Calculations on triclinic ZnSnGePBi [P1] with r2SCAN yield a mean density of states in a window of roughly ±0.4 eV centred on E$_F$ of 0.155 states/eV per atom.
With r2SCAN, we obtain for Ti4PdCu [Cmmm] a mean density of states in a window of roughly ±0.4 eV centred on E$_F$ of 0.668 states/eV per atom.
Calculations on LaCuAuGaGe [P-4m2] (2 + 2 superlattice) with PBEsol yield a mean density of states in a window of roughly ±0.4 eV centred on E$_F$ of 0.402 states/eV per atom, a polycrystalline shear modulus in the Voigt-Reuss-Hill approximation of 37.71 GPa, a VRH Young's modulus of 100.8 GPa, a Poisson's ratio ν$_H$ in the Hill approximation of 0.337, a longitudinal wave velocity of the polycrystalline aggregate of 4.035 km s⁻¹ and a transverse wave speed c$_T$ in a polycrystalline solid of 2.001 km s⁻¹.
With PBEsol, we obtain for BaCoRhP2 [I-4m2] a mean density of states in a window of roughly ±0.4 eV centred on E$_F$ of 0.728 states/eV per atom.
Calculations on tetragonal ordered ScPtPdZn$_{0.5}$Cd$_{0.5}$ [P$\bar{4}$m2] (1/1 SL) with LDA (VWN) yield a mean density of states in a window of roughly ±0.4 eV centred on E$_F$ of 0.439 states/eV per atom.
Calculations on A15 Mo$_3$Ge [Pm$\bar{3}$n] with LAK yield a mean density of states in a window of roughly ±0.4 eV centred on E$_F$ of 0.490 states/eV per atom.
Calculations on monoclinic Ti$_2$HfTaC$_2$N$_2$ [Cm] (1/1 SL) with HISS yield a mean density of states in a window of roughly ±0.4 eV centred on E$_F$ of 0.274 states/eV per atom.
Calculations on monoclinic Mo-Rh-Co-Ni compound Mo$_4$Rh$_2$CoNi [P2$_1$/m] (2/2 SL) with PBEsol (remark: doubtful: the average over energy may be far from the value at the Fermi level itself, and can even change the other way) yield a mean density of states in a window of roughly ±0.4 eV centred on E$_F$ of 0.800 states/eV per atom.
Calculations on orthorhombic TaTeSe$_3$ [Ama2] with LDA yield a mean density of states in a window of roughly ±0.4 eV centred on E$_F$ of 0.322 states/eV per atom.
With SCAN+rVV10, we obtain for CoSi [C2/m] a mean density of states in a window of roughly ±0.4 eV centred on E$_F$ of 0.492 states/eV per atom.
With PBEsol, we obtain for orthorhombic FeCoC (iron cobalt carbide) [P2$_1$2$_1$2] (2/2 SL) a mean density of states in a window of roughly ±0.4 eV centred on E$_F$ of 0.985 states/eV per atom, a DOS spin polarization near E$_F$ of -39.49 % and a largest on-site spin moment of 1.356 Bohr magnetons.
In experiments on MnS2 (pyrite, Pa-3), the ordered moment is 5 μB (for Mn). Calculations on trigonal MnS$_2$ (manganese disulfide) [P$\bar{3}$m1] with LDA yield a mean density of states in a window of roughly ±0.4 eV centred on E$_F$ of 0.649 states/eV per atom, a DOS spin polarization near E$_F$ of -20.18 % and a largest on-site spin moment of 2.240 Bohr magnetons.
With PBEsol, we obtain for CoAu2Ni2 [I4mm] a mean density of states in a window of roughly ±0.4 eV centred on E$_F$ of 1.185 states/eV per atom, a DOS spin polarization near E$_F$ of -54.44 % and a largest on-site spin moment of 1.800 Bohr magnetons.
Calculations on Ru2CuAl3 [Cmmm] with LDA (VWN) yield a mean density of states in a window of roughly ±0.4 eV centred on E$_F$ of 0.315 states/eV per atom.
With MVS, we obtain for orthorhombic TbYCuInC [Pmmm] (1/1 SL) a mean density of states in a window of roughly ±0.4 eV centred on E$_F$ of 0.855 states/eV per atom, a DOS spin polarization near E$_F$ of -27.61 % and a largest on-site spin moment of 6.015 Bohr magnetons.
With r2SCAN+rVV10, we obtain for Ni2GaSnAl [P2/c] (2 + 2 superlattice) a mean density of states in a window of roughly ±0.4 eV centred on E$_F$ of 0.231 states/eV per atom.
With HSE03, we obtain for orthorhombic Ba-Sr-Hg-Ga compound Ba$_2$Sr$_2$Hg$_3$Ga [Pmm2] (1/1 SL) a mean density of states in a window of roughly ±0.4 eV centred on E$_F$ of 0.773 states/eV per atom.
With PBEsol, we obtain for antiperovskite Sc$_3$InN [Pm$\bar{3}$m] a mean density of states in a window of roughly ±0.4 eV centred on E$_F$ of 0.452 states/eV per atom.
Calculations on orthorhombic ordered Y$_3$Zn$_{0.5}$Cd$_{0.5}$N [Pmma] (2/2 SL) with WC yield a mean density of states in a window of roughly ±0.4 eV centred on E$_F$ of 0.923 states/eV per atom.
Calculations on tetragonal Pd$_2$NiPtSi$_2$ (palladium nickel platinum silicide) [P$\bar{4}$m2] (1/1 SL) with N12 yield a mean density of states in a window of roughly ±0.4 eV centred on E$_F$ of 0.205 states/eV per atom.
Calculations on cubic Nb-Ga-Pt compound Nb$_6$GaPt [Pm$\bar{3}$] with r2SCAN yield a mean density of states in a window of roughly ±0.4 eV centred on E$_F$ of 1.133 states/eV per atom.
Calculations on PtSeS [P3m1] with rev-vdW-DF2 yield a mean density of states in a window of roughly ±0.4 eV centred on E$_F$ of 0.240 states/eV per atom.
With r2SCAN, we obtain for monoclinic V$_4$MoWMnFe [Pm] (2/2 SL) (remark: doubtful: the cells may be in different spin or electronic states, so their differences needn't come from the stated change) a mean density of states in a window of roughly ±0.4 eV centred on E$_F$ of 0.654 states/eV per atom.
Calculations on A15 niobium-germanium with vdW-DF-cx yield a mean density of states in a window of roughly ±0.4 eV centred on E$_F$ of 1.140 states/eV per atom.
With MVS, we obtain for tetragonal CaLaTeSe [P4mm] (4/4 SL) a mean density of states in a window of roughly ±0.4 eV centred on E$_F$ of 0.396 states/eV per atom.
With PBEsol, we obtain for Ti4GeBCP [P-6m2] (2 + 2 superlattice) a mean density of states in a window of roughly ±0.4 eV centred on E$_F$ of 0.448 states/eV per atom.
With mBEEF, we obtain for CoNiGa2 [P4/mmm] (3 + 3 superlattice) a mean density of states in a window of roughly ±0.4 eV centred on E$_F$ of 0.455 states/eV per atom, a DOS spin polarization near E$_F$ of 5.08 % and a largest on-site spin moment of 0.731 Bohr magnetons.
With HSE06, we obtain for trigonal Sc$_2$BiSb (scandium bismuth antimonide) [P3m1] (4/4 SL) (remark: doubtful: differences from other cells or methods may come from unequal k-meshes, smearings or other settings) a mean density of states in a window of roughly ±0.4 eV centred on E$_F$ of 0.148 states/eV per atom.
With revTPSS, we obtain for orthorhombic LaNiSnSi (lanthanum nickel tin silicide) [Cmcm] a mean density of states in a window of roughly ±0.4 eV centred on E$_F$ of 0.397 states/eV per atom.
Calculations on Co2HfGe2 [I4/mmm] with BEEF-vdW yield a mean density of states in a window of roughly ±0.4 eV centred on E$_F$ of 0.700 states/eV per atom.
Calculations on 3R-niobium diselenide with GFN1-xTB (tight binding) yield a mean density of states in a window of roughly ±0.4 eV centred on E$_F$ of 1.048 states/eV per atom.
Calculations on cubic Sc-Ag-Cu-In compound ScAgCuIn [F$\bar{4}$3m] with r2SCAN yield a mean density of states in a window of roughly ±0.4 eV centred on E$_F$ of 0.364 states/eV per atom.